First-principles data

crystal; symmetry; method; mass density [g cm⁻³]; energy above the lowest-energy combination of other phases [meV atom⁻¹]
monoclinic SnNiNa2O4; P2/m, monoclinic; r2SCAN+U; 5.32; 9
monoclinic Ba3HoCr4P8O32; C2, monoclinic; r2SCAN+U; 4.12; 42